Calculated properties

crystal, symmetry, system, method, "distance from Na to its nearest atom (in the bulk, charge +1) [Å]", "Löwdin charge of Na (in the bulk, charge +1) [e]"
CdTe (cadmium telluride), "F4̄3m, cubic", "Na_i at the core of the undissociated screw dislocation, Burgers vector 1/2⟨110⟩, line along ⟨110⟩, core structure: shuffle set, in the middle of a six-membered ring, one defect per 18.5 Å of line", DFT-r2SCAN, 3.07, 0.57